When single Ru atom on suspended 1H-MoS2 monolayer with a 21.8° 5-7 tilt grain boundary having Mo-Mo bonds (adsorption site, 120-atom periodic sheet) is calculated with HSE06+rVV10 on r²SCAN+rVV10 geometries (remark: the cell has a second, opposite boundary), the ε_HOMO relative to E_vac on the atom's side is -5.78 eV and the LUMO energy relative to the vacuum level on the atom's side is -5.08 eV.

When gaseous AlH2F (name: fluorodihydridoaluminium) is calculated with binary-encounter-Bethe (BEB) theory on Hartree-Fock orbitals with an ωB97M-V threshold (remark: not checked against measurements), the total electron ionization cross section at 12 eV is 0.0455 Å², the total electron ionization cross section at 15 eV is 0.472 Å², the total electron ionization cross section at 20 eV is 1.49 Å², the total electron ionization cross section at 30 eV is 3.01 Å², the total electron ionization cross section at 50 eV is 4.15 Å² and the total electron ionization cross section at 70 eV is 4.40 Å².

We ran HSE06-D3(BJ)//r²SCAN+rVV10 on the reaction N-AlMe2* + NH2 → N-AlMe(CH2)* + NH3 (hydrogen abstraction by a radical; following N-H* + AlMe3 → N-AlMe2* + CH4; the grafted Al is bonded to one N and one NH2 of the surface) on (10-10) face of AlN with all outermost Al singly NH2-terminated and all outermost N singly H-terminated (periodic cell with a 0.93 nm² cross section) and found that its calculated thin-slab band gap including surface states before the reaction is 4.93 eV, its position of the slab's highest filled level on the vacuum scale prior to the reaction step is -6.18 eV, its slab LUMO energy relative to vacuum before the reaction step is -1.25 eV, its calculated thin-slab Eg at the TS including surface states is 3.06 eV, its calculated thin-slab band gap including surface states after the reaction and removal of any gaseous product is 3.61 eV and its post-reaction HOMO level of the slab relative to E_vac (any gaseous by-product removed) is -5.82 eV.

When the gas-phase dissociative electron attachment e⁻ + InMe(NMe2)2 → In(NMe2)2 + CH3⁻ is calculated with r²SCAN-D4//ωB97X-D3(BJ) (remark: not checked against measurements), the thermochemical threshold Eth(0 K) is 2.38 eV.

We ran transition-state theory on rev-vdW-DF2//r²SCAN+rVV10 on the reaction HfCl4 → HfCl3* + Cl* at a full inhibitor layer of 3-hexyne (bound by hexyne → C6H9* + H*; 2.6 per nm²), less one molecule per cell, on bare C54-TiSi2(001) (1.57 nm² cell, gas at 10 Pa) (remark: not checked against measurements; from a constrained structure, not a true saddle; the product can fall back, so it assumes a further step that takes 1 s; the slab has a lower form; with estimated vibrations) and found that its log10(net TOF / s⁻¹) at 150 °C, without competing reactions is -6.1, its log10(net TOF / s⁻¹) at 250 °C, without competing reactions is -4.9 and its log10(net TOF / s⁻¹) at 350 °C, without competing reactions is -4.1.

We ran transition-state theory on optB88-vdW//r²SCAN+rVV10 on tetrakis(dimethylamido)hafnium adsorbed on a full inhibitor layer of 1-hexyne (bound by BuCCH → C6H9* + ½ H2; 6.3 per nm²) on clean Ru(0001) surface (1.57 nm² slab cell, gas phase at 10 Pa) (remark: not checked against measurements; with estimated vibrations) and found that its common logarithm of the fraction of sites occupied by the intact molecule at equilibrium at 250 °C, disregarding reactions is -8.3.

We ran ωB97M-V/C-PCM//B3LYP-D4 with no outer waters on the aqueous equilibrium [Ta(C3H2O4)(OH)3(H2O)] + C3H4O4 ⇌ [Ta(C3H2O4)(C3H3O4)(OH)2(H2O)] + H2O (ligand, in any protonation state: malonate) (remark: not checked against measurements, and ωB97M-V/SMD's mean absolute error on binding constants is 8.1 log units) and found that its common logarithm of the reaction equilibrium constant at 25 °C is -2.5.

We ran rev-vdW-DF2//r²SCAN+rVV10 on MoF6 adsorbed on freestanding monolayer h-BN (adsorbed without dissociation, 0.74/nm²) (remark: not checked against measurements) and found that its E_slab+ads − E_slab − E_ads,free is -0.25 eV.

We ran r²SCAN+rVV10 with PBEsol's Born charges and ε∞ on (Al, F) co-doped rutile TiO2 with 2 Al replacing Ti and 2 F replacing O in 8 formula units (lowest-energy ordering found, stress-free Cm structure, ideal rutile setting with a ≤ b, clamped single-domain response at 0 K) (remark: this method missed its lab check; undoped rutile TiO2 comes out much too soft) and found that its effective dielectric constant along the c axis over a ±1 MV/cm field range is 64.8, its polarization change ΔP from 0 to 1 MV/cm along the stiffer of the ±c directions is 5.41 μC/cm2, its stored energy per unit volume at 1 MV/cm applied along c in the stiffer sense is 2.62 J/cm³, its induced dipole moment per unit volume at 1 MV/cm along +c or −c, whichever is dielectrically softer is 5.90 μC/cm2 and its stored energy density at 1 MV/cm along c (softer field polarity) is 2.96 J/cm³.

When the gas-phase dissociation MoCl2(NCMe)2⁺ → MoCl2(NCMe) + MeCN⁺ (NCMe: acetonitrile) is calculated with ωB97M-V//ωB97X-D3(BJ) (remark: not checked against measurements), the D(0 K) is 6.44 eV.

We ran HSE06 on r²SCAN geometries on an O atom (bonded to 2 In and 2 Zn; 2.75 Å from the defect) at interstitial H (charge -1; as H on metal; nearest metals In at 1.8 Å, Zn at 2.3 Å, Zn at 2.6 Å, Zn at 2.7 Å and In at 3.2 Å) in amorphous In-Zn-O with In:Zn = 1:1 (remark: such values missed their lab check; a learned potential made the glass; usually not the lowest form at this charge) and found that its ¹⁷O QCC (C_Q) is -1.63 MHz.

We ran scalar-relativistic r²SCAN on a pair of neutral Ni and Se atoms in vacuum (most stable electronic state found within the spin-unrestricted approach) and found that its mean-square total spin ⟨S²⟩ at a distance of 1.2 Å is 2.01, its mean-square total spin ⟨S²⟩ at a distance of 1.3 Å is 2.01, its mean-square total spin ⟨S²⟩ at a distance of 1.4 Å is 2.01, its mean-square total spin ⟨S²⟩ at a distance of 1.5 Å is 2.01, its mean-square total spin ⟨S²⟩ at a distance of 1.6 Å is 2.01 and its mean-square total spin ⟨S²⟩ at a distance of 1.8 Å is 2.01.

We ran DFT-HSE06 on an O vacancy with added N near the interface of amorphous Al2O3 on amorphous InGaZnO4 (0.6 Å into the amorphous Al2O3 from interface 1) (remark: one site in one model; a lower electronic state wasn't relaxed; includes a wider rearrangement of the stack; this method missed its lab check) and found that its thermodynamic transition level ε(+3/+2) relative to the valence band maximum of amorphous InGaZnO4 is 1.44 eV.

We ran HSE06 on r²SCAN geometries on an O atom (bonded to 2 In and 1 Ga; 3.00 Å from the defect) at interstitial H (charge -1; as H on metal; nearest metals Zn at 1.6 Å, In at 2.5 Å, Zn at 2.7 Å, Zn at 3.0 Å and In at 3.1 Å) in low-density non-crystalline InGaZnO4 (mass density 4.75 g/cm³) (remark: such values missed their lab check; a learned potential made the glass; usually not the lowest form at this charge; includes a lasting rearrangement of the glass) and found that its ¹⁷O QCC (C_Q) is 5.58 MHz.

When the gas-phase dissociative electron attachment e⁻ + Ru(MeCp)H → Ru(MeCp)⁻ + H is calculated with r²SCAN-D4//ωB97X-D3(BJ) (remark: not checked against measurements; a ground state's spin is unsure), the thermochemical threshold Eth(0 K) is 2.64 eV.

When the dissociative (e,2e) ionization of gas-phase Ru(CO)2(NH3) to NH3⁺ and neutral Ru(CO)2 is calculated with ωB97M-V//ωB97X-D3(BJ) (remark: not checked against measurements), the thermochemical threshold Eth(0 K) is 11.48 eV.

When an H atom (neighbours Zn at 1.72 Å (which has 4 O), In at 2.38 Å (5 O); nearest O at 2.33 and 2.63 Å) with the most spin in its sphere at interstitial H (charge 0; as H on metal; nearest metals Zn at 1.7 Å, In at 2.4 Å, Zn at 3.0 Å, In at 3.2 Å and Zn at 3.2 Å) in amorphous phase of In-Ga-Zn-O with 4:2:3 cation stoichiometry is calculated with HSE06 on r²SCAN geometries (remark: a learned potential made the glass; the structure isn't a minimum in HSE06; this form is never the stable one in HSE06), the spin-up minus spin-down s-electron count in the atomic PAW sphere is 0.248 electrons.

When Ga-doped wurtzite Al0.75Sc0.25N with Ga on 8.33% of cation sites (σ = 0, Al32Sc12Ga4N48 SQS (one configuration), homogeneous P reversal, wurtzite → h-BN-like → inverted wurtzite) is calculated with DFT-PBEsol, the ferroelectric polarization Ps along c, half of the total reversal 2P_s is 117.2 μC/cm2.

We ran harmonic transition-state theory on RPBE//rev-vdW-DF2 on the reaction CH3NH* → CH3* + NH* on Si-terminated TaSi2(10-12) (remark: the surface itself rearranges) and found that its log10 k_fwd (s⁻¹) at 200 °C is -8.4, its log10 k_fwd (s⁻¹) at 300 °C is -4.4, its log10 k_fwd (s⁻¹) at 400 °C is -1.6 and its log10 kb (s⁻¹ per site, unit coverages) at 300 °C is -10.1.

We ran HSE06//r²SCAN+rVV10 on initially bare Si(100), with buckled dimers (p(2×2)), after adsorbing 6.8 Br per nm² (1.18 nm² cell) (remark: r2SCAN+rVV10 missed its lab check on level shifts) and found that its E_vac(modified) − E_vac(unmodified), each relative to the potential deep in the slab is 0.51 eV.

When the reaction Rh(CH2CHCHCH2)(Cp)* + O* → Rh(CH2CHCCH2)(Cp)* + OH* on Rh(111) is calculated with r²SCAN+rVV10//rev-vdW-DF2 (remark: this method puts whole depositions too far uphill; the slab's lower magnetic state isn't used), the reaction energy at infinite separation of the adsorbed species is -0.35 eV.

We ran ωB97M-V//r²SCAN+rVV10 on the reaction Mg(C5H5)2(g) + H* → MgC5H5* + C5H6(g) (exchange with a surface group; the molecule's C atom bonds to the surface group's H atom, and the rest of the molecule stays on the surface) at a surface N adatom on GaN(0001)-2×2, N adatom structure, H-covered (1.05 nm² slab cell) (remark: not checked against measurements; the saddle covers only part of the step) and found that its Ea (relative to the adsorbed state) is 1.88 eV, its ΔETS with reactants at infinite separation as reference is 0.68 eV, its reverse barrier (from the adsorbed state) is 0.73 eV and its overall kinetic barrier for reaction and desorption (largest cumulative climb between any state and a later one) is 1.88 eV.

We ran DFT-r2SCAN on an In atom (bonded to 5 O; 3.84 Å from the defect) at interstitial H (charge -1; as H on metal; nearest metals Zn at 1.7 Å, In at 2.0 Å, Ga at 2.9 Å, Zn at 2.9 Å and Zn at 3.2 Å) in amorphous phase of In-Ga-Zn-O with 3:1:2 cation stoichiometry (remark: not checked against measurements; a learned potential made the glass; usually not the lowest form at this charge; without the cell's charged background, about 0.2 eV higher per unit of positive charge; with the core hole its sign may differ) and found that its initial-state In 1s binding energy relative to the average for indium in the defect-free film is 0.55 eV and its In 1s binding energy shift in the initial-state approximation, relative to the same atom without the defect is 0.16 eV.

When gaseous In(acac)3 (name: tris(acetylacetonato)indium) is calculated with PBE0-D3(BJ)//ωB97X-D3(BJ) (remark: not checked against measurements), the VIE is 7.78 eV, the adiabatic ionization energy is 7.51 eV, the adiabatic electron affinity Eea is 0.22 eV and the anion vertical electron detachment energy (VEDE) is 0.74 eV.